First-principles data

compound  system  method  remark  result
2×2 adatom structure of clean Ge(111)  reaction SiH4(g) → SiH3* + H* (dissociative adsorption; SiH3 goes to the Ge rest atom and H to the Ge adatom) at an adatom and the nearest rest atom (bare Ge and bare Ge), 1.66 nm² surface cell  transition-state theory on rev-vdW-DF2//r2SCAN+rVV10  r2SCAN+rVV10 missed its lab check on barriers  common logarithm of the barrier-crossing frequency per free site, in s⁻¹, from the gas at 1 Torr and 300 °C -3.9; common logarithm of the barrier-crossing frequency per free site, in s⁻¹, from the gas at 1 Torr and 400 °C -2.9; common logarithm of the barrier-crossing frequency per free site, in s⁻¹, from the gas at 1 Torr and 500 °C -2.2; log10(k/s⁻¹) from the adsorbed state at 300 °C 2.6; log10(k/s⁻¹) from the adsorbed state at 400 °C 3.7; log10(k/s⁻¹) from the adsorbed state at 500 °C 4.6
substrate-free ZrO2 film 5 cation layers thick, cut parallel to the (-111) plane of the monoclinic P21/c crystal  F substituted for O at 2 F per O, 4 O replaced per 44 Å² on each face  r2SCAN+rVV10  not checked against measurements  percentage change from bulk in the separation of cation layers 1 and 2 (labelled from the surface inwards, mean of upper and lower faces) 5.2 %; percentage change from bulk in the separation of cation layers 2 and 3 (labelled from the surface inwards, mean of upper and lower faces) 0.1 %
amorphous HfO2 on an amorphous InGa3Zn2O8 substrate  mean line of the regular O atoms inside the amorphous HfO2 in a stack  PBEsol ΔSCF on HSE06 geometries  one small model of the interface; includes this model's interface dipole  O 1s core-level shift with respect to the mean binding energy in the a-InGa3Zn2O8 interior -0.74 eV
Bi migration along the Σ9 (221)[1-10] symmetrical tilt grain boundary in fcc Cu  -  RPBE  the same calculation in r2SCAN missed its lab check  energy change on segregation from the lowest-energy site in bulk Cu (negative if energetically favourable) -0.99 eV